* second intermediate in the aqueous oxidation of the Si-Si bond of Si(OH)F-Si on an edge of a ten-atom cage cut from silicon and capped with H, as on a (100) face (a cluster model of silicon) by peracetic acid with HF, 3 further explicit waters, etchant at 1 mol/L, its parts already together, multistep oxidation; at this point: adduct: ωB97M-V/SMD//B3LYP-D4 Si(central)–Si(leaving) Wiberg index 0.89, IAO atomic charge at the Si centre 1.12 e, IAO charge q(Si) of the leaving atom -0.02 e
* decomposition of adsorbed CH3OH to adsorbed CH3O and adsorbed H on silicon-terminated HfSi(210) (indexed with b < c < a): RPBE//rev-vdW-DF2 (remark: not checked against measurements) reaction energy with each species adsorbed separately -0.60 eV